LiHoSe2 (space group R-3m) / an optimally tuned hybrid (PBE-based) (remark: 4f levels left out) / theoretical E_g^dir − E_g (optimally tuned hybrid): 1.35 eV / tuned fraction of short-range exact exchange: 36.3 % / Wannier function spread (tuning orbital): 2.53 Å²